Simulation summary

Calculations on Co3Ni2Ag3 (space group Cmmm) with PBEsol (remark: doubtful: the cell and its end members may not have kept one structure) yield an energy of mixing from Ni5Ag3 and Co5Ag3 in the Cmmm structure of 17.39 meV/atom.